{"formula": "bixbyite Dy2O3", "case": "erbium on the dysprosium site, site 8a, first coordination shell 6 × O, average site–O distance 2.28 Å", "xc": "r²SCAN", "remark": "this charge state isn't settled", "r_min(Er–O), charge state q = +1 [Å]": 2.18, "displacement of Er from the lattice site in charge state +1 [Å]": 0.10}
{"formula": "ordered inverse spinel SnZn2O4", "sg": "P4122, no. 91", "case": "erbium on the tin site", "xc": "HSE", "r_min(Er–O), charge state q = +1 [Å]": 2.15, "displacement of Er from the lattice site in charge state +1 [Å]": 0.27, "r_min(Er–O), charge state q = -1 [Å]": 2.16, "displacement of Er from the lattice site in charge state -1 [Å]": 0.11}